First-principles data

Crystal  Symmetry  Case  Functional  Remark  Energy of substitution [eV]
scheelite hafnium germanate  -  W$_{Ge}$, 1 out of 4  DFT-PBEsol  -  1.31
Rb2Cu2TiS4  P42/mcm  Zr substituting for Ti, 1 in 4  DFT (LDA)  doubtful: it includes the strain energy of another functional's geometry  0.15
AlZr$_3$C$_2$ MAX phase  -  La$_{Zr}$ (6-fold site), 1 out of 24  r²SCAN+SOC  doubtful: it includes the strain energy of another functional's geometry  4.02
CaF2-type cobalt disilicide  -  Mo$_{Co}$, 1 out of 8  DFT-HSE06  -  1.55
ZnAg$_2$Ca$_3$  P4/mmm, no. 123  Zr$_{Ca}$ (next to 4 Ag and 4 Zn), 1 out of 12  MACE-MPA-0 (machine-learned potential)  -  0.64
chalcopyrite AgAlSe2  I-42d  S substituting for Se, 1 in 16  DFT-PBEsol  -  -0.35
cubic zinc monosulfide  -  Ag$_{Zn}$, 1 out of 27  DFT-PBEsol  -  2.36
M-type gadolinium orthotantalate  C2/c, no. 15  Cd$_{Gd}$, 1 out of 4  DFT-HSE06  doubtful: it includes the strain energy of another functional's geometry  9.61
SnIn$_3$Cu$_4$  Pmm2, no. 25  Pb$_{In}$ (site 2 of 3), 1 out of 12  r²SCAN+SOC  doubtful: it includes the strain energy of another functional's geometry  0.42
AlNi$_2$La$_5$  Fmmm, no. 69  Cu$_{Ni}$, 1 out of 8  DFT (LDA)  doubtful: it includes the strain energy of another functional's geometry  0.15
Ti4MnIr  P4/mmm  Ru substituting for Ir, 1 in 4  PET-OMat-S (machine-learned potential)  -  0.49
MAX-phase GaV$_2$C  -  Br$_{C}$, 1 out of 8  DFT-PBEsol  -  5.44